DFT results

1. NiSi(010) (clean surface, Pnma indexing, b = shortest axis), N atom (bonded to 2 C and Ta) of intact adsorbed Ta(NtBu)(NEt2)3, coverage = 0.44/nm2: r²SCAN ΔSCF on r²SCAN+rVV10 geometries (remark: its lab check passed, but had no case like this; the thin slab distorts; the surface is metastable, as it has a lower form) N 1s binding energy (referenced to the Fermi level, calibrated to one measured line) 398.59 eV
2. monoclinic-phase HfO2(001) capacitor with TaN(001) electrodes, N atom (bonded to 5 Ta at 2.06 to 2.21 Å; 2.4 Å from the defect's centre; 2.1 Å into the electrode from the electrode's outer plane) at interstitial O (3.4 Å into the electrode from the electrode's outer plane) in a stack: r²SCAN ΔSCF (remark: atoms' shifts narrowly missed their lab check; one small model of the interface; the stack has a lower, rebuilt form; includes a wider rearrangement of the stack) N 1s BE (vs. EF, calibrated to one measured line) 397.52 eV, N 1s core-level shift (CLS) referenced to the mean binding energy within the electrode in the absence of the defect -0.19 eV
3. MIM structure with a monoclinic ZrO2(010) dielectric, TiN(001) electrodes and 5.5 × 10¹⁴ cm⁻² of excess O, N atom (bonded to 1 B at 1.44 Å and 5 Ti at 2.12 to 2.43 Å; bonded to the added B; in the electrode's outer plane) at interstitial B (1.2 Å outside the electrode's outer plane) in a stack: r²SCAN ΔSCF (remark: atoms' shifts narrowly missed their lab check; one small model of the interface; includes a wider rearrangement of the stack) N 1s BE (vs. EF, calibrated to one measured line) 397.06 eV, N 1s core-level shift (CLS) referenced to the mean binding energy within the electrode in the absence of the defect -0.12 eV
4. fully NH-covered TiN(111), with NH on the N sites that continue the bulk lattice, surface N atom (bonded to 3 Ti, and to Ti of the adsorbate; 0.2 Å above the adsorbate-free surface's top heavy atom) beside the adsorbed product of the step N-Ti(C5H5)(NMe2)2* + NH3 → N-Ti(C5H5)(NH2)(NMe2)* + HNMe2 (earlier: TiCp(NMe2)3 binds at N-H and loses NMe2 as HNMe2), coverage = 1.08/nm2: r²SCAN ΔSCF on r²SCAN+rVV10 geometries (remark: its lab check passed, but had no case like this; an idealized termination; the product may have lower forms) N 1s binding energy (referenced to the Fermi level, calibrated to one measured line) 396.18 eV, N 1s relative binding energy (substrate line set to zero) -1.04 eV, initial-state contribution to the N 1s core-level shift relative to the substrate peak -1.04 eV, N 1s core-level shift from the substrate line (final-state part only) 0.00 eV
5. amorphous HfO2 and amorphous SiO2 between TiN(001) electrodes with 1.7 more O per nm², N atom (bonded to 6 Ti at 2.09 to 2.13 Å; 3.5 Å from the defect's centre; 2.1 Å into the electrode from the electrode's outer plane against the amorphous HfO2) at interstitial H (3.2 Å into the electrode from the electrode's outer plane against the amorphous HfO2) in a stack: PBEsol ΔSCF on r²SCAN geometries (remark: atoms' shifts narrowly missed their lab check; one small model of the interface; the stack has a lower, rebuilt form) N 1s BE (vs. EF, calibrated to one measured line) 397.46 eV, N 1s core-level shift (CLS) referenced to the mean binding energy within the electrode in the absence of the defect 0.06 eV, initial-state N 1s CLS vs. the mean electrode-interior line without the defect 0.02 eV, ΔEB(N 1s), final-state component, with zero at the mean line inside the electrode of the defect-free stack 0.04 eV
6. hydroxylated m-HfO2(-111) surface with terminal OH, bridging OH and H2O coverages of 2.3, 2.3 and 2.3 nm⁻², N atom (in C6H18N3Zr; bonded to 2 C and Zr, and to Hf of the surface) of the adsorbed product of the step O-H* + Zr(NMe2)4 → O-Zr(NMe2)3* + HNMe2, coverage = 0.76/nm2: PBEsol ΔSCF on r²SCAN+rVV10 geometries (remark: its lab check passed, but had no case like this; the product may have lower forms) N 1s BE (vs. E_vac of the adsorbate-free surface, one-point calibration to experiment) 403.22 eV
7. adsorbate-free Ta (110) facet, N atom (bonded to 2 C and Si, and to Ta of the surface; one of 2 alike) of intact adsorbed SiMe2(NMe2)2, coverage = 0.81/nm2: PBEsol ΔSCF on r²SCAN+rVV10 geometries (remark: its lab check passed, but had no case like this; at best metastable, as a reacted form is lower) N 1s binding energy (referenced to the Fermi level, calibrated to one measured line) 400.07 eV
8. p(2×2)-O/Ir(111) (0.25 ML, fcc hollow), N atom (in C4H12N2Si; bonded to 2 C and Si) of reacted SiH2(NMe2)2 (split into C4H12N2Si (on Ir and O), H (on O) and H (on Ir)), coverage = 0.98/nm2: r²SCAN ΔSCF on r²SCAN+rVV10 geometries (remark: its lab check passed, but had no case like this; other products may be lower) N 1s binding energy (referenced to the Fermi level, calibrated to one measured line) 398.22 eV
9. clean β-Si3N4(0001) surface, surface N atom (bonded to 2 Si, and to W of the adsorbate; 0.2 Å below the adsorbate-free surface's top heavy atom) beside the adsorbed product of the step WF5* → WF4* + F* (earlier: WF6 dissociates at its bond to F), coverage = 0.67/nm2: HSE06 ΔSCF on r²SCAN+rVV10 geometries (remark: its lab check passed, but had no case like this; the surface is metastable, as it has a lower form; the product may have lower forms; less sure, as electrons probably drifted into a level that the hole pulls down) N 1s BE (vs. E_vac of the adsorbate-free surface, one-point calibration to experiment) 403.83 eV, N 1s relative binding energy (substrate line set to zero) 1.17 eV
10. amorphous InGaZnO4 capped with amorphous SiO2 (model no. 2), added N atom (bonded to 2 Ga at 1.91 to 1.95 Å, 1 Zn at 1.95 Å and 1 In at 2.17 Å; 2.2 Å into the amorphous InGaZnO4 from the interface) at an O vacancy with added N (charge -1; 2.2 Å into the amorphous InGaZnO4 from the interface) in a stack: PBEsol ΔSCF on HSE06 geometries (remark: atoms' shifts narrowly missed their lab check; one small model of the interface; includes a wider rearrangement of the stack) XPS binding energy of N 1s from the valence-band edge of amorphous InGaZnO4, with single-line calibration to experiment 395.32 eV
11. pristine AlN (10-10) facet, surface N atom (bonded to 3 Al, and to Ti of the adsorbate; 0.2 Å above the adsorbate-free surface's top heavy atom) beside the adsorbed product of the step Ti(NMe2)4 → Ti(NMe2)3* + NMe2*, coverage = 1.08/nm2: PBEsol ΔSCF on r²SCAN+rVV10 geometries (remark: its lab check passed, but had no case like this; the product may have lower forms) N 1s BE (vs. E_vac of the adsorbate-free surface, one-point calibration to experiment) 401.64 eV, N 1s relative binding energy (substrate line set to zero) 0.29 eV
12. 2×1-reconstructed Ge(100) slab with both atoms of every dimer singly H-terminated, N atom (in C6H18N3Zr; bonded to 2 C and Zr; one of 3 alike) of the adsorbed product of the step Ge-H* + Zr(NMe2)4 → Ge-Zr(NMe2)3* + HNMe2, coverage = 0.78/nm2: PBEsol ΔSCF on r²SCAN+rVV10 geometries (remark: its lab check passed, but had no case like this; the product may have lower forms) N 1s BE (vs. E_vac of the adsorbate-free surface, one-point calibration to experiment) 403.06 eV
13. bare amorphous Al2O3 substrate, N atom (bonded to 2 H and C, and to Al of the surface) of intact adsorbed aniline, coverage = 0.90/nm2: PBEsol ΔSCF on r²SCAN+rVV10 geometries (remark: one small patch, and a learned potential made the glass) N 1s BE (vs. E_vac of the adsorbate-free surface, one-point calibration to experiment) 407.18 eV
14. distorted cubic TaN(100) without adsorbates, surface N atom (bonded to 5 Ta, and to Mo of the adsorbate; 0.6 Å below the adsorbate-free surface's top heavy atom) beside the adsorbed product of the step MoO2Cl2 → MoO2Cl* + Cl*, coverage = 0.65/nm2: PBEsol ΔSCF on r²SCAN+rVV10 geometries (remark: its lab check passed, but had no case like this; the thin slab distorts; the surface is metastable, as it has a lower form; the program warned about the relaxation's electronic state; the slab is probably too thin, so it may be 0.4 eV off; the product may have lower forms) N 1s binding energy (referenced to the Fermi level, calibrated to one measured line) 397.78 eV, N 1s relative binding energy (substrate line set to zero) -0.86 eV
15. metal-insulator-metal stack (amorphous Al2O3, Mo(110) electrodes, O excess of 6.2 atoms/nm²), added N atom (bonded to 1 Al at 1.85 Å and 3 Mo at 1.97 to 2.04 Å; 1.0 Å outside the electrode's outer plane) at N on O's site (1.0 Å outside the electrode's outer plane) in a stack: PBEsol ΔSCF on r²SCAN geometries (remark: atoms' shifts narrowly missed their lab check; one small model of the interface; the stack has a lower, rebuilt form; includes a wider rearrangement of the stack; atoms move off their sites; the oxide's binding energies are probably too high) N 1s BE (vs. EF, calibrated to one measured line) 396.67 eV
16. Ru(0001) with 1 ML of H in fcc sites, N atom (bonded to 2 C and Si; N-C 1.48 Å, N-Si 1.77 Å) of intact adsorbed SiH2(NEt2)2, coverage = 0.63/nm2: r²SCAN ΔSCF on r²SCAN+rVV10 geometries (remark: its lab check passed, but had no case like this; at best metastable, as a reacted form is lower) N 1s binding energy (referenced to the Fermi level, calibrated to one measured line) 398.09 eV
17. adsorbate-free W (110) facet, N atom (bonded to C and N, and to 2 W of the surface) of intact adsorbed benzotriazole, coverage = 0.88/nm2: r²SCAN ΔSCF on r²SCAN+rVV10 geometries (remark: its lab check passed, but had no case like this) N 1s binding energy (referenced to the Fermi level, calibrated to one measured line) 399.58 eV
18. hydroxylated α-cristobalite SiO2(101) (single silanols, 4.9 OH/nm²), N atom (in C8H24N4O3Ta; bonded to 2 C and Ta; accepting an H bond from O; N-C 1.43 to 1.47 Å, N-Ta 2.17 Å; one of 3 alike) of the adsorbed product of the step O-Ta(NMe2)4* + O3 → O-Ta(NMe2)3(NMeCH2-OOOH)* (earlier: Ta(NMe2)5 binds at O-H and loses NMe2 as HNMe2), coverage = 0.61/nm2: HSE06 ΔSCF on r²SCAN+rVV10 geometries (remark: its lab check passed, but had no case like this; the product may have lower forms) N 1s BE (vs. E_vac of the adsorbate-free surface, one-point calibration to experiment) 403.49 eV
19. OH-terminated m-ZrO2(-111) (4.5 bridging OH nm⁻²), N atom (bonded to 2 C and Ti; one of 2 alike) of intact adsorbed Ti(NMe2)4, coverage = 0.75/nm2: HSE06 ΔSCF on r²SCAN+rVV10 geometries (remark: its lab check passed, but had no case like this; a bond of the surface opens) N 1s BE (vs. E_vac of the adsorbate-free surface, one-point calibration to experiment) 402.52 eV
20. pristine In0.5Ga0.5As (110) facet, N atom (bonded to 2 H and N, and to Ga of the surface) of intact adsorbed N2H4, coverage = 0.69/nm2: PBEsol ΔSCF on r²SCAN+rVV10 geometries (remark: its lab check passed, but had no case like this; the alloy is an ordered stand-in) N 1s BE (vs. E_vac of the adsorbate-free surface, one-point calibration to experiment) 405.66 eV
21. clean (001)-oriented C54 TiSi2 surface, N atom (in C6H18HfN3; bonded to 2 C and Hf, and to Ti of the surface; one of 2 alike) of reacted HfCp(NMe2)3 (split into C6H18HfN3 (on Si and Ti) and C5H5 (on Ti)), coverage = 0.64/nm2: PBEsol ΔSCF on r²SCAN+rVV10 geometries (remark: its lab check passed, but had no case like this; the thin slab distorts; the surface is metastable, as it has a lower form; other products may be lower) N 1s binding energy (referenced to the Fermi level, calibrated to one measured line) 398.53 eV
22. orthorhombic Hf0.5Zr0.5O2 capacitor with TiN(111) electrodes and an excess of 5.6 oxygen atoms per nm², N atom (bonded to 6 Ti at 2.13 to 2.17 Å; 3.0 Å from the defect's centre; 3.5 Å into the electrode from the electrode's outer plane that the polarization points away from) at an N vacancy (3.5 Å into the electrode from the electrode's outer plane that the polarization points towards) in a stack: PBEsol ΔSCF on r²SCAN geometries (remark: atoms' shifts narrowly missed their lab check; one small model of the interface; the oxide has a head-to-head domain wall) N 1s BE (vs. EF, calibrated to one measured line) 397.27 eV, N 1s core-level shift (CLS) referenced to the mean binding energy within the electrode in the absence of the defect 0.04 eV, initial-state N 1s CLS vs. the mean electrode-interior line without the defect 0.03 eV, ΔEB(N 1s), final-state component, with zero at the mean line inside the electrode of the defect-free stack 0.01 eV
23. bare GaN(10-10), N atom (in C6H16NSi; bonded to 2 C and Si, and to Ga of the surface) of reacted SiH3(NiPr2) (split into C6H16NSi (on Ga and N) and H (on Ga)), coverage 1.01 per nm²: PBEsol ΔSCF on r²SCAN+rVV10 geometries (remark: its lab check passed, but had no case like this; other products may be lower) N 1s BE (vs. E_vac of the adsorbate-free surface, one-point calibration to experiment) 404.53 eV, N 1s relative binding energy (substrate line set to zero) 2.45 eV
24. Si0.5Ge0.5(100), with OH on each dimer's Si and H on its Ge, on alternate sides of the row, N atom (in C8H25HfN4; bonded to 2 C and Hf; one of 3 alike) of reacted Hf(NMe2)4 (turned into C8H25HfN4 (with H from the slab, on O)), coverage 0.82 per nm²: HSE06 ΔSCF on r²SCAN+rVV10 geometries (remark: its lab check passed, but had no case like this; one random arrangement of the alloy; other products may be lower) N 1s BE (vs. E_vac of the adsorbate-free surface, one-point calibration to experiment) 402.13 eV